Computed values

Within r2SCAN+rVV10, Ce2Cs2PaS6 [No. 12] is found to have an effective mass of electrons of 12.00 m_e. Within r²SCAN, RhSc2Sn6 [No. 65] is found to have a Fermi-level DOS including spin-orbit effects of 0.48 per eV per atom. Ca2Cs2NpO6 [No. 12] was studied in r2SCAN shifted to the HSE06 gap, where its index of refraction at 589 nm for light polarized perpendicular to the ab-plane equals 1.79, its na(589 nm) equals 1.85 and its index of refraction for b-polarized light (589 nm) equals 1.86. Within r²SCAN, TiNi3Al2 [P-3m1] (remark: metallic, and in good metals electrons carry most of the heat) is found to have a B/G of 2.28, a longitudinal sound velocity of 6.72 km s⁻¹, a transverse acoustic velocity of 3.53 km s⁻¹, an average sound velocity of 3.95 km s⁻¹, a Debye temp. of 510 K and a minimal lattice thermal conductivity (k_min) of 1.4 W/(m K). Within r²SCAN, AlMg2 [No. 189] is found to have a L* (CIELAB colour) of 94, a redness (a*) of 0.00, a colour coordinate b* of -1 and a chroma C* of 1. Within r²SCAN, C2GeSnZr4 [No. 187] is found to have a PDOS(EF) of zirconium 4d orbitals per eV per atom of Zr of 0.46, a PDOS(EF) of tin 5s orbitals per eV per atom of Sn of 0.011, a PDOS(EF) of tin 5p orbitals per eV per atom of Sn of 0.13, a PDOS(EF) of germanium 4s orbitals per eV per atom of Ge of 0.013, a PDOS(EF) of germanium 4p orbitals per eV per atom of Ge of 0.30 and a PDOS(EF) of carbon 2p orbitals per eV per atom of C of 0.040. MoSe2 [No. 187] was studied in r2SCAN+rVV10, where its average QTAIM charge of Mo equals 1.06 e and its average QTAIM charge of Se equals -0.53 e. PbMn2SnO8 [Cmmm] was studied in r2SCAN+U, where its Vzz(Pb) equals -10.1 ×10²¹ V/m², its quadrupole asymmetry parameter for lead equals 0.01, its Vzz(Mn) equals 3.32 ×10²¹ V/m², its quadrupole asymmetry parameter for manganese equals 0.82, its magnitude of CQ(Mn) equals 26.5 MHz and its highest zero-field quadrupole resonance frequency of the Mn nuclei equals 7.21 MHz. BiC2KO6 [No. 15] was studied in r²SCAN, where its electron occupation of the 2p subshell per carbon atom equals 1.4, its DOS-weighted average of E − E_VBM over occupied C 2p states equals -5.72 eV, its electron occupation of the 2p subshell per oxygen atom equals 4.8 and its DOS-weighted average of E − E_VBM over occupied O 2p states equals -3.00 eV. DyF8GdLi2 [No. 82] was studied in r2SCAN shifted to the HSE06 gap, where its static refractive index n(0) equals 1.46, its optical dielectric constant equals 2.14, its n(589 nm) equals 1.47, its birefringence Δn at long wavelengths equals 0.013, its birefringence Δn at 589 nm equals 0.013 and its Abbe's number equals 130. BrCl3K2Pd [No. 38] was studied in r2SCAN+rVV10, where its conduction-band density-of-states effective mass equals 1.4 m_e, its CB effective density of states at room temperature equals 4.1e+19 cm^-3, its E_CB2 − E_CB1 equals 4.35 eV, its mh* equals 4.3 m_e, its m*_DOS,h equals 8.5 m_e and its VB effective density of states at room temperature equals 6.2e+20 cm^-3. Within r2SCAN+U shifted to the HSE06 gap, FeCrTeO6 [P42nm] is found to have a direct-transition absorption onset at α = 1 × 10⁴ cm⁻¹ of 3.07 eV, a calculated absorption onset energy minus bandgap of 0.23 eV, a direct-transition absorption onset at α = 10 × 10⁴ cm⁻¹ of 3.56 eV, an absorption coefficient at 589 nm from direct transitions of 0.00 per μm and a η_max of an ideal 0.5 μm thick solar cell (direct transitions only) of 3.9 %.